Calculated properties

According to RPBE at r2SCAN's lattice, the (Zn_Ga–S_As) defect complex in gallium monoarsenide (charge 0, C3v symmetry) has a mean distance from S to 3 Ga neighbours (for the defect's S, 64-site cell, one k-point) of 2.443 Å.

According to DFT-r2SCAN, the (Vac_Ga–S_N) defect complex in gallium mononitride (charge -1, C1 but nearly Cs symmetry) has a mean distance from S to 3 Ga neighbours (for the defect's S) of 2.255 Å and a net spin moment of 1 μB.